Calculated properties

amorphous HfO2 with 6.7 OH groups/nm², N atom (bonded to 3 C; one of 2 alike) of intact adsorbed 1,3-dimethylimidazol-2-ylidene, 0.84 nm⁻² coverage
functional: r2SCAN on r2SCAN+rVV10 geometries
remark: one small patch, and a learned potential made the glass
ground-state QTAIM charge of N: -1.33 e
q_Bader(N) with the core hole (hole charge included): -1.21 e
increase in the adsorbate's Bader electron population with the core hole (an overestimate of the charge transfer): 0.13
range (max − min) of N 1s shifts over like atoms in the initial-state approximation: 0.06 eV

reaction H2O* + Cl* → HCl* + OH* on the W(110) surface
functional: harmonic transition-state theory on RPBE//rev-vdW-DF2
log10 of the forward rate coefficient in s⁻¹ per surface site at 200 °C, for unit coverages of the reactants: 0.3
log10 of the forward rate coefficient in s⁻¹ per surface site at 300 °C, for unit coverages of the reactants: 2.7
log10 of the forward rate coefficient in s⁻¹ per surface site at 400 °C, for unit coverages of the reactants: 4.3
log10 of the reverse rate constant in s⁻¹ at 300 °C, per site at unit coverages: 11.0

hydroxylated α-Al2O3(1-102), with 4.1 terminal OH and 4.1 bridging OH per nm², reaction O-H* + HfCl4 → O-HfCl3* + HCl (first ligand exchange), 1.22 nm² surface cell
functional: RPBE//r2SCAN+rVV10
remark: r2SCAN+rVV10 missed its lab check on barriers
transition-state energy relative to an intermediate: 1.25 eV
apparent activation energy (TS relative to the separated reactants): 0.11 eV
reverse barrier from an intermediate: 1.42 eV
overall reaction barrier, maximum energy rise from any state to a subsequent state, including product desorption: 1.25 eV

reaction Ti(CH3NCH2)(N(CH3)2)* → Ti(N(CH3)2)* + CH3NCH2* on Si/Ti-terminated C54-TiSi2(131) (axes a < b < c)
functional: harmonic transition-state theory on RPBE//rev-vdW-DF2
remark: the barrier may be too low, as DFT didn't follow the whole path
base-10 logarithm of the forward reaction rate constant in s⁻¹ at 200 °C: -6.6
base-10 logarithm of the forward reaction rate constant in s⁻¹ at 300 °C: -3.2
base-10 logarithm of the forward reaction rate constant in s⁻¹ at 400 °C: -0.9
log10 of the reverse rate constant in s⁻¹ at 300 °C, per site at unit coverages: 7.1

amorphous 1:1:2 indium-gallium-zinc oxide, H atom (neighbours Zn at 1.67 Å (which has 4 O), In at 1.90 Å (5 O); nearest O at 2.37 and 2.50 Å) at interstitial H (charge -1; as H on metal; nearest metals Zn at 1.7 Å, In at 1.9 Å, Zn at 2.3 Å, Zn at 2.9 Å and Ga at 3.1 Å)
functional: HSE06 on r2SCAN geometries
remark: such values missed their lab check, which had only other elements; a learned potential made the glass; usually not the lowest form at this charge; includes a lasting rearrangement of the glass
²H C_Q: 0.082 MHz
ηQ: 0.13

Al3Zr in Pm-3m, interstitial Al, Al-Al dumbbell on Al's site, oriented about ⟨001⟩
functional: PBEsol + dilute-defect thermodynamics
remark: not checked against measurements
effective formation energy at 300 °C in the stoichiometric crystal: 3.49 eV
apparent activation energy of defect formation at 300 °C for a 0.2 at.% Al excess: 3.23 eV
apparent activation energy of defect formation at 300 °C for a 0.2 at.% Zr excess: 3.70 eV

gaseous Zn(OSiH3), name: (siloxo)zinc
functional: ωB97M-V//ωB97X-D3(BJ)
remark: not checked against measurements
ionisation energy (vertical): 8.97 eV
EA_vert: 1.85 eV
adiabatic electron affinity: 2.12 eV
negative-ion vertical detachment energy: 2.52 eV

Zn and Hf co-doped wurtzite AlN (16.7% and 16.7% of cation sites, respectively), (0001) thin film under +3% biaxial strain, one quasirandom Al32Zn8Hf8N48 supercell
functional: r2SCAN+rVV10
remark: not checked against measurements
basal-plane static dielectric constant at fixed strain: 10.09
ε33^S (static): 14.82

hydroxylated monoclinic ZrO2(-111) with 4.5 bridging OH nm⁻², reaction O-H* + HfCl4 → O-HfCl3* + HCl, at a gas pressure of 10 Pa, in a 1.33 nm² simulation cell
functional: transition-state theory on optB88-vdW//r2SCAN+rVV10
remark: r2SCAN+rVV10 missed its lab check on sticking probabilities; a higher saddle may lie on the way; an unconfirmed saddle; the saddle covers only part of the step; the saddle may be that of another motion; with estimated vibrations
log kb (base 10, backward reaction, s⁻¹) at 250 °C: 10.6
log10 of the reactive sticking coefficient at 250 °C: 0.0

decomposition of adsorbed Al(N(CH3)2)3F to adsorbed Al(N(CH3)2)2F and adsorbed N(CH3)2 on Al3Ti(110) with Al termination
functional: rev-vdW-DF2
length of the breaking Al-N bond in the transition state: 2.83 Å
ν_imag of the transition state (magnitude, slab frozen): 86 1/cm
net Bader charge of the adsorbate at the transition state: -1.60 e
ZPE correction to the forward barrier: -0.07 eV

ZrO2:Ti (Pca2₁, Ti on 18.8% of cation sites), 0 GPa, one Zr26Ti6O64 quasirandom supercell, spatially uniform +P to −P switching, tetragonal pathway
functional: HSE06 on r2SCAN+rVV10 geometries
calculated energy gap (at the transition state): 4.6 eV

SiI3CH3 adsorbed on Si-terminated Mo3Si(110)
functional: optB88-vdW//rev-vdW-DF2
remark: the same calculation in rev-vdW-DF2 missed its lab check on binding energies
adsorption free energy in the harmonic approximation at 200 °C and 10 Pa: -0.81 eV
adsorption free energy in the harmonic approximation at 300 °C and 10 Pa: -0.54 eV
adsorption free energy in the harmonic approximation at 400 °C and 10 Pa: -0.27 eV

Cu2O(100) with 5.6 bridging OH/nm² (model of native copper oxide), reaction O-H* + Hf(NO3)4 → O-Hf(NO3)3* + HNO3, at a gas pressure of 10 Pa, in a 1.43 nm² simulation cell
functional: transition-state theory on optB88-vdW//r2SCAN+rVV10
remark: r2SCAN+rVV10 missed its lab check on sticking probabilities
log10 of the net rate per site in s⁻¹ at 150 °C, for this reaction in the absence of competing ones: 4.1
log10 of the net rate per site in s⁻¹ at 250 °C, for this reaction in the absence of competing ones: 4.0
log10 of the net rate per site in s⁻¹ at 350 °C, for this reaction in the absence of competing ones: 4.0
log10 of the net rate per site in s⁻¹ at 450 °C, for this reaction in the absence of competing ones: 4.0

aqueous SiF3-SnH3 + OH⁻ reaction (Si–Sn cleavage, SiGeSn cluster model), associative pathway, 3 additional explicit waters, etchant concentration 1 mol/L
functional: ωB97M-V/C-PCM//B3LYP-D4
remark: this method missed its lab check
Gibbs free energy of the reactant complex relative to the separated reactants at 25 °C: 40.5 kJ mol⁻¹
ΔG of the first intermediate (adduct) vs. separated reactants at 25 °C: -80.2 kJ mol⁻¹
ΔG‡(TS2) with respect to the separated reactants for Si–Sn bond scission at 25 °C: -69.7 kJ mol⁻¹
ΔG of the second intermediate vs. separated reactants (bond broken, new group bound to the center, 25 °C): -85.4 kJ mol⁻¹
free energy of the Si–O bond-forming transition state TS3 relative to the isolated reactants at 25 °C: -81.7 kJ mol⁻¹
Gibbs free energy of intermediate 3 (bond cleaved, new group on the central atom) relative to the separated reactants at 25 °C: -91.7 kJ mol⁻¹

polar orthorhombic HfO2 (space group 29) with cation-site Sr at 3.12% and compensating O vacancies on 1.56% of the O sublattice, (001) layer, +1% biaxial strain, one quasi-random Hf31SrO63 structure, lowest polarization-inversion path found with no constraint on the path, 32 formula units
functional: r2SCAN+rVV10
remark: not checked against measurements
energy barrier for polarization reversal: 32.8 meV per formula unit

clean (0001) facet of Ru, reaction [C4H4S]* + Ru(tmm)(CO)3 → [C4H4S]Ru(tmm)(CO)2* + CO (Ru(tmm)(CO)3 = tricarbonyl(trimethylenemethane)ruthenium) at a full inhibitor layer of thiophene (bound by thiophene → C4H4S*; 2.5 per nm²), 1.57 nm² supercell
functional: r2SCAN+rVV10
remark: not checked against measurements; the separated products may be too high
reaction energy to the fully separated products, referenced to the separated reactants: 0.49 eV

a free-standing (101) film of 6 cation layers cut from tetragonal (P42/nmc) HfO2, indexed on a 3.6 × 3.6 × 5.2 Å cell, bare, doped with 2 Al for Hf and 1 O vacancy per 45 Å² cell, dopants in the second cation layer
functional: LDA on r2SCAN+rVV10 geometries
remark: not checked against measurements; the doped film is only metastable
dopant solution energy with corundum Al2O3 and monoclinic HfO2 as reservoirs: 0.674 eV per Al
change in E_vac(dopant side) − E_vac(far side) due to doping: -0.78 eV

clean (111) facet of Cu, reaction MoCp2H2 → C10H11Mo* + H* (by C-H scission; MoCp2H2 = bis(cyclopentadienyl)dihydridomolybdenum), 0.88 nm² supercell
functional: optB88-vdW//r2SCAN+rVV10
remark: r2SCAN+rVV10 missed its lab check on barriers
activation barrier from the adsorbed state: 0.96 eV
apparent barrier (transition state vs. separated reactants): -0.26 eV

the gas-phase dissociative ionization e⁻ + GeCl3(OSiH3) → GeCl2(OSiH3)⁺ + Cl + 2 e⁻
functional: r2SCAN-D4//ωB97X-D3(BJ)
remark: not checked against measurements
thermochemical threshold Eth(0 K): 12.00 eV

amorphous 4:1:1 indium-gallium-zinc oxide, O atom (bonded to 3 In; 2.56 Å from the defect) at interstitial H (charge +1; as a hydroxyl; nearest metals In at 2.7 Å, In at 2.7 Å, In at 2.8 Å, In at 3.0 Å and In at 3.1 Å)
functional: LAK on r2SCAN geometries
remark: such values missed their lab check; a learned potential made the glass; the structure isn't a minimum in HSE06; includes a lasting rearrangement of the glass
¹⁷O QCC (C_Q): 4.44 MHz

body-centered cubic tantalum, substitutional cobalt (Co_Ta)
functional: DFT (PBEsol)
remark: this method missed its lab check
relaxation volume ΔV_rel: -7.7 Å3
rate of change of formation energy with (110) in-plane biaxial tensile strain: 96 meV/%
strain coefficient of the formation energy for uniaxial stress along [100], tension positive: 26 meV/%

zinc blende GaN doped with 45.8% Sc on the cation sites, σ = 0, single SQS configuration, Ga26Sc22N48
functional: r2SCAN+rVV10
a-axis lattice constant: 4.661 Å

Al(Me-amd)I2 adsorbed on Al/Ni-terminated NiAl(110), Me-amd: N,N'-dimethylacetamidinate
functional: RPBE//rev-vdW-DF2
remark: the same calculation in rev-vdW-DF2 missed its lab check; some starts fell apart, so it may be short-lived
adsorption energy, with more negative values meaning stronger binding: 0.22 eV
formation energy E_f with respect to solid aluminum and gaseous CH4, NH3, HI and H2: 2.44 eV

B2 CaPd
functional: PBEsol + Boltzmann transport with electron-phonon scattering
remark: the same calculation in r2SCAN missed its lab check on Hall coefficients for a constant mean free path
initial slope dρ_H/dB of the ordinary Hall resistivity at 295 K (negative if electron-like): -3.04 ×10⁻¹⁰ m³/C
lattice-scattering-limited Hall mobility at 295 K: 40 cm² V⁻¹ s⁻¹